Simulation summary

Compound; System; Functional; Remark; Result
amorphous In-Ga-Zn oxide (In:Ga:Zn = 2:2:1); O atom (bonded to 1 In, 1 Ga and 2 Zn at 1.81 to 2.44 Å), defect-free, quenched sample 6; r2SCAN meta-GGA; "such values missed their lab check; a learned potential made the glass"; "quadrupole coupling C_Q of ¹⁷O 2.93 MHz; field-gradient asymmetry η 0.85"
amorphous InGaZnO4 (cooled at 270 K/ps); "O atom (bonded to 1 Ga and 2 Zn; 3.64 Å from the defect) at interstitial H (charge -1; as a hydroxyl; nearest metals Ga at 2.4 Å, In at 2.6 Å, In at 2.6 Å, Zn at 3.0 Å and Ga at 3.2 Å)"; HSE06 on r2SCAN geometries; "such values missed their lab check; a learned potential made the glass; it may ionize in a larger cell; metals trap two of the electrons, and in HSE06 such forms are almost never as stable as charge +1; includes a lasting rearrangement of the glass"; quadrupole coupling C_Q of ¹⁷O -4.59 MHz
amorphous In-Ga-Zn-O (In:Ga:Zn = 1:2:1); "O atom (bonded to 1 In and 2 Ga; 3.27 Å from the defect) at an O vacancy (charge 0; the missing O was bonded to 2 Ga and 1 Zn; nearest metals Zn at 1.6 Å, Ga at 1.6 Å, Ga at 1.6 Å, Ga at 3.1 Å and Ga at 3.3 Å)"; LAK on r2SCAN geometries; "such values missed their lab check; a learned potential made the glass"; quadrupole coupling C_Q of ¹⁷O 4.07 MHz
amorphous In-Ga-Zn-O (In:Ga:Zn = 2:3:1); "O atom (bonded to 2 In and 1 Ga; to 3 In and 1 Ga without the defect; 2.12 Å from the defect) at an O vacancy holding two H (charge +2; as one H on metal and a hydroxyl; the missing O was bonded to 1 In and 2 Ga; nearest metals Ga at 2.0 Å, In at 2.0 Å, Ga at 2.5 Å, Zn at 3.5 Å and Ga at 3.5 Å)"; HSE06 on r2SCAN geometries; "such values missed their lab check; a learned potential made the glass; the sign means little, as η is near 1"; quadrupole coupling C_Q of ¹⁷O 4.94 MHz
amorphous indium-gallium oxide (1:5 In:Ga); "O atom (bonded to 3 Ga; 3.48 Å from the defect) at an O vacancy holding one H (charge +1; as H on metal; the missing O was bonded to 3 Ga; nearest metals Ga at 1.8 Å, Ga at 2.2 Å, Ga at 2.3 Å, Ga at 2.8 Å and Ga at 3.4 Å)"; LAK on r2SCAN geometries; "such values missed their lab check; a learned potential made the glass"; quadrupole coupling C_Q of ¹⁷O 4.77 MHz
amorphous In-Ga-Zn oxide (In:Ga:Zn = 4:2:3); "O atom (bonded to 2 In and 2 Zn; 3.51 Å from the defect) at interstitial H (charge -1; as a hydroxyl; nearest metals Zn at 2.4 Å, Zn at 2.6 Å, Ga at 2.7 Å, In at 2.8 Å and In at 2.8 Å)"; r2SCAN meta-GGA; "such values missed their lab check; a learned potential made the glass; metals trap two of the electrons, and in HSE06 such forms are almost never as stable as charge +1"; "quadrupole coupling C_Q of ¹⁷O 1.55 MHz; field-gradient asymmetry η 0.05"
amorphous In-Ga-Zn-O (In:Ga:Zn = 1:3:2); "O atom (bonded to 2 Ga and 2 Zn; 2.84 Å from the defect) at interstitial H (charge +1; as a hydroxyl; nearest metals Zn at 2.4 Å, In at 2.5 Å, In at 2.8 Å, Ga at 2.9 Å and Zn at 2.9 Å)"; HSE06 on r2SCAN geometries; "such values missed their lab check; a learned potential made the glass; the sign means little, as η is near 1"; quadrupole coupling C_Q of ¹⁷O 2.41 MHz
amorphous-phase Ga₂O₃; "O atom (bonded to 3 Ga; 2.60 Å from the defect) at an O vacancy holding two H (charge 0; as two H on metals; the missing O was bonded to 3 Ga; nearest metals Ga at 1.8 Å, Ga at 1.8 Å, Ga at 2.5 Å, Ga at 3.1 Å and Ga at 3.5 Å)"; LAK on r2SCAN geometries; "such values missed their lab check; a learned potential made the glass"; quadrupole coupling C_Q of ¹⁷O 6.05 MHz
amorphous indium-zinc oxide (1:3 In:Zn); "O atom (bonded to 2 In and 3 Zn; 2.70 Å from the defect) at an O vacancy (charge +2; the missing O was bonded to 2 In and 2 Zn; nearest metals In at 2.2 Å, Zn at 2.5 Å, Zn at 2.5 Å, In at 2.7 Å and In at 3.2 Å)"; LAK on r2SCAN geometries; "such values missed their lab check; a learned potential made the glass"; quadrupole coupling C_Q of ¹⁷O 1.63 MHz
amorphous In-Ga-Zn oxide (In:Ga:Zn = 1:4:1); O atom (bonded to 2 In and 1 Ga at 1.89 to 2.16 Å), defect-free, quenched sample 2; LAK on r2SCAN geometries; "such values missed their lab check; a learned potential made the glass"; quadrupole coupling C_Q of ¹⁷O 4.95 MHz
amorphous-phase In₂O₃; "O atom (bonded to 3 In; 3.67 Å from the defect) at an O vacancy holding one H (charge +1; as H on metal; the missing O was bonded to 4 In; nearest metals In at 2.2 Å, In at 2.2 Å, In at 2.4 Å, In at 2.6 Å and In at 3.6 Å)"; r2SCAN meta-GGA; "such values missed their lab check; a learned potential made the glass; includes a lasting rearrangement of the glass"; "quadrupole coupling C_Q of ¹⁷O 4.90 MHz; field-gradient asymmetry η 0.76"
amorphous indium-gallium oxide (1:1 In:Ga); "O atom (bonded to 2 In and 2 Ga; 3.29 Å from the defect) at interstitial H (charge +1; as a hydroxyl; nearest metals Ga at 2.5 Å, Ga at 2.7 Å, In at 2.7 Å, In at 2.7 Å and Ga at 2.8 Å)"; LAK on r2SCAN geometries; "such values missed their lab check; a learned potential made the glass; the sign means little, as η is near 1"; quadrupole coupling C_Q of ¹⁷O -2.17 MHz
amorphous In-Ga-Zn oxide (In:Ga:Zn = 1:1:2); "O atom (bonded to 1 In, 1 Ga and 1 Zn; 3.31 Å from the defect) at interstitial H (charge -1; as H on metal; nearest metals Zn at 1.7 Å, In at 1.9 Å, Zn at 3.2 Å, Ga at 3.3 Å and Ga at 3.3 Å)"; LAK on r2SCAN geometries; "such values missed their lab check; a learned potential made the glass; usually not the lowest form at this charge; the sign means little, as η is near 1"; quadrupole coupling C_Q of ¹⁷O 4.04 MHz
amorphous In-Ga-Zn-O (In:Ga:Zn = 4:1:1); "O atom (bonded to 3 In; 3.72 Å from the defect) at interstitial H (charge -1; as a hydroxyl; nearest metals Zn at 2.2 Å, In at 2.4 Å, In at 2.6 Å, Ga at 2.7 Å and Zn at 3.2 Å)"; LAK on r2SCAN geometries; "such values missed their lab check; a learned potential made the glass; the structure isn't a minimum in HSE06; metals trap two of the electrons, and in HSE06 such forms are almost never as stable as charge +1; includes a lasting rearrangement of the glass"; quadrupole coupling C_Q of ¹⁷O 4.81 MHz
amorphous In-Ga-Zn oxide (In:Ga:Zn = 3:1:2); "O atom (bonded to 2 Ga and 1 Zn; 2.56 Å from the defect) at an O vacancy holding two H (charge 0; as two H on metals; the missing O was bonded to 2 In and 1 Ga; nearest metals In at 1.8 Å, Ga at 2.1 Å, In at 2.4 Å, Ga at 3.1 Å and Zn at 3.4 Å)"; r2SCAN meta-GGA; "such values missed their lab check; a learned potential made the glass; includes a lasting rearrangement of the glass"; "quadrupole coupling C_Q of ¹⁷O 5.63 MHz; field-gradient asymmetry η 0.25"
amorphous In-Ga-Zn-O (In:Ga:Zn = 3:1:1); "O atom (bonded to 2 In and 1 Zn; 3.02 Å from the defect) at an O vacancy holding one H (charge -1; as H on metal; the missing O was bonded to 2 In and 1 Zn; nearest metals Ga at 1.1 Å, Zn at 1.8 Å, Zn at 2.0 Å, In at 3.3 Å and Zn at 3.4 Å)"; LAK on r2SCAN geometries; "such values missed their lab check; a learned potential made the glass; it may ionize in a larger cell; metals trap two of the electrons, and in HSE06 such forms are almost never as stable as charge +1; the sign means little, as η is near 1"; quadrupole coupling C_Q of ¹⁷O -4.53 MHz